Formula, Symmetry, System, Method, Remark, Result
Cr-Fe-Al compound Cr2FeAl, "Pmmm, orthorhombic", +1.2% biaxial strain in the (001) plane, SCAN+rVV10, doubtful, cell volume per atom 12.4 Å^3/atom
silver cadmium gallium selenide AgCd2GaSe4, "I-42m, tetragonal", -, DFT (r2SCAN), -, bulk modulus K 55 GPa
rubidium potassium technetium oxide Rb2KTcO4, "I-4, tetragonal", at 7.5 GPa, hybrid DFT (HSE06), -, computed Eg^dir 2.819 eV
Hf2SnS4Se2, "Cm, monoclinic", -, HSE06+D3(BJ), -, computed band gap 1.07 eV
Mg-Sc-Zr compound MgScZr, "I4mm, tetragonal", -, PET-MAD-S 1.6 (machine-learned potential), -, shear modulus (VRH average) 24.64 GPa; aggregate Young's modulus Y (VRH) 64.31 GPa; C11 97.54 GPa; C12 19.47 GPa; C13 49.51 GPa; C33 63.07 GPa
Sr2LaTaO6, R-3, -, DFT-PBEsol, -, bulk modulus K 128 GPa
ordered GaSb0.75As0.25, "P3m1, trigonal", -, vdW-DF3-opt2, -, mean density of states in a window of roughly ±0.2 eV centred on EF 0.040 states/eV per atom
Nb4VC2N3, P-6m2, -, MACE-MPA-0 (machine-learned potential), without LO-TO splitting, highest-frequency Γ mode without LO–TO splitting 598 cm^-1
PbCd5Te3S3, "P1, triclinic", -, hybrid DFT (HSE06), doubtful: it includes the strain energy of another functional's geometry, alloy formation enthalpy from the R3 parent compounds PbCd5S6 and PbCd5Te6 -0.912 meV per atom
potassium rubidium iridium hydride K2RbIrH6, "Fm-3m, cubic", -, DFT (r2SCAN), -, ρ_calc 3.920 g/cc; average nearest-neighbor distance 2.032 angstrom; cell parameter a 8.496 angstrom; average distance between K and its 12 nearest neighbours 3.038 angstrom
PdPt2Sb2, R-3m, -1% uniaxial strain along [1-100], DFT (r2SCAN), without LO-TO splitting, highest-frequency Γ mode without LO–TO splitting 178 cm^-1
Be2Sn2P3As, C2, "+2.4% biaxial strain in the (001) plane, other dimensions held", DFT (LDA), -, computed Eg^dir 0.954 eV